Calculations on GaAl4As2P3 (space group P1) with PBE (remark: doubtful: it includes the strain energy of another functional's geometry) yield a formation energy referenced to the I-4 phases of GaAl4As5 and GaAl4P5 of 6.556 meV/atom.